## Ga₃O₆Sc (R-3), R-3 order with 50% unlike pairs
r2SCAN meta-GGA results
formation energy: -2.48 eV per atom

## Se₂Ta (P6₃/mmc), +1.5% biaxial strain in the (0001) plane
r2SCAN+rVV10 results
density of states within about 0.2 eV of the Fermi level: 0.787 states/eV per atom
energy relative to the unstrained cell: 6.829 meV/atom
mean in-plane stress, positive in tension: 3.163 GPa

## LiNaPd₆ (C2/m), +1% biaxial strain in the (001) plane
PET-OMat-S (machine-learned potential) results
energy relative to the unstrained cell: 1.120 meV/atom
mean in-plane stress, positive in tension: 1.187 GPa

## Fe₄In₂NbTa (R-3m), on the lattice of TaNbFe4Al2
GGA-PBE results
mean distance to the nearest neighbour: 2.557 Å
mean distance from the In site to its 8 nearest neighbours: 2.558 Å

## AlInN₂ (R-3m)
rev-vdW-DF2 results
volume: 10.8 Å³ per atom

## defect chalcopyrite ZnGa2S4 (I-4)
DFT-LDA results
volume: 19.7 Å³ per atom

## C₃Ge₃Si₅Zr (Pm), at 4 GPa
GGA-PBEsol results
density of states within about 0.4 eV of the Fermi level: 0.298 states/eV per atom

## γ-CuBr (F-43m), +2% biaxial strain in the (111) plane
GFN1-xTB (tight binding) results
remark: doubtful
hole mass (harmonic mean over directions): 2.217 m_e
experimental value: unstrained CuBr (F-43m): hole mass 1.4 m_e (weighted average)

## Cd₄HgSe₅ (P6₃mc)
PBE0@PBE results
calculated smallest direct gap: 1.585 eV

## Ag₃Cu₃Sn₂ (R3m)
LAK results
calculated band gap: 0.00 eV

## Co₂O₄Ru (Imma), +2% uniaxial strain along [010], other dimensions held
CHGNet 0.3.0 (machine-learned potential) results
energy relative to the unstrained cell: -11.04 meV/atom
uniaxial stress, positive in tension: -2.161 GPa

## CuO₂Sn (P4mm), -1.2% biaxial strain in the (001) plane
PBE+D3(BJ) results
calculated band gap: 0.00 eV

## BiSc₅Se₂Te₇, nanosheet
LAK results
remark: doubtful
ionization energy: 5.94 eV

## BInP₂ (P3m1)
GGA-PBEsol results
lowest optical phonon at the zone centre (negative if imaginary): 71.53 cm⁻¹

## SiGeN2O (Cc), +1% uniaxial strain along [100]
PET-MAD-S 1.6+D3(BJ) (machine-learned potential) results
energy relative to the unstrained cell: 0.805 meV/atom
uniaxial stress, positive in tension: 2.069 GPa

## BAs (P63/mmc), +4.5% uniaxial strain along [11-20]
DFT-LDA results
energy relative to the unstrained cell: 33.57 meV/atom
uniaxial stress, positive in tension: 13.25 GPa